evGW0@r²SCAN gives trigonal MgHg2ZnTe4 (P3m1) (+2.25% shear deformation between [11-20] and [0001]) a calculated smallest direct gap of 0.884 eV. RS-DDH gives Ga2Al3P3As2 (Imm2) a calculated smallest direct gap of 2.243 eV. HSE06+D3(BJ) gives trigonal Hf2TiSSe5 (P3m1) a calculated smallest direct gap of 0.782 eV. HISS predicts that monoclinic Ba4Cu2AsP (P2/m) has a calculated smallest direct gap of 1.399 eV. PBEsol predicts that tetragonal CaSiO2S (P4mm) has a calculated smallest direct gap of 1.333 eV. mTASK gives tetragonal HgCd3Te4 (I-42m) a calculated smallest direct gap of 1.345 eV. As measured, Cd0.75Hg0.25Te (alloy, F-43m) has an optical gap of 1.03 eV (film, electrodeposited, annealed at 300 C, optical absorption). AM05 predicts that rhombohedral Zn2Mg2SeTe3 (R3m) (uniaxial [11-20] strain of -1%) has a calculated smallest direct gap of 1.666 eV. PBEsol gives 6H-silicon carbide (at 5 GPa) a calculated smallest direct gap of 3.015 eV. In experiments on SiC (cubic, F-43m) at ambient pressure, the smallest direct gap is 6.0 eV (300 K). HSE06 predicts that tetragonal Ga2AlBP4 (P-42m) has a calculated smallest direct gap of 1.926 eV. LDA+U gives tetragonal RbCuS (I4/mmm) (initialized in the I4/mmm phase) a calculated smallest direct gap of 1.899 eV. PBEsol0 predicts that ottemannite (Sn2S3) (Pnma) (+1.5% uniaxial strain along [010]) has a calculated smallest direct gap of 1.962 eV, an energy relative to the unstrained cell of 1.248 meV/atom and a uniaxial stress, positive in tension of 1.140 GPa. M06-2X predicts that trigonal GaAl5N6 (P3m1) has a calculated smallest direct gap of 7.806 eV. r²SCAN+rVV10 gives trigonal zinc telluride (P-3m1) a calculated smallest direct gap of 1.235 eV. Measurements on ZnTe (zinc blende, F-43m) find a band gap of 2.25 eV. HSE06 gives trigonal K3Ta2BiO9 (P-3m1) ((0001) plane strained biaxially by +2.25%) a calculated smallest direct gap of 3.056 eV, an energy relative to the unstrained cell of 13.66 meV/atom and a mean in-plane stress, positive in tension of 7.253 GPa. r2SCAN gives orthorhombic YSbO4 (Cmmm) a calculated smallest direct gap of 1.971 eV. HSE06 predicts that hexagonal tungsten disulphide (P63/mmc) (using the WSe2 cell parameters) has a calculated smallest direct gap of 1.747 eV. As measured, unstrained WS2 (P63/mmc) has a smallest direct gap of 1.98 eV (300 K, A exciton transition energy, exciton binding not added). HSE06 predicts that monoclinic Zn4Hg2Se2TeS3 (C2) has a calculated smallest direct gap of 1.518 eV. r²SCAN0 predicts that trigonal W3MoS3Se5 (P3m1) (at 4.5 GPa) has a calculated smallest direct gap of 2.072 eV. HSE06 gives tetragonal Zr2N2O (I4/mmm) a calculated smallest direct gap of 3.063 eV. LAK gives monoclinic lead(IV) oxide (C2/m) (remark: doubtful: the gap is so narrow that the bands may be crossed or inverted) a calculated smallest direct gap of 0.178 eV. DSH predicts that orthorhombic NbVO5 (Pmn21) ((001) plane strained biaxially by +2.4%) has a calculated smallest direct gap of 4.863 eV. HSE06 gives trigonal BaBeSbH (P3m1) a calculated smallest direct gap of 2.684 eV. DD-PBE0+SOC predicts that rhombohedral Sc4Ga3N7 (R-3m) has a calculated smallest direct gap of 1.606 eV. HSE06 predicts that PbCdSSe (P63mc) (at 1 GPa) has a calculated smallest direct gap of 2.100 eV.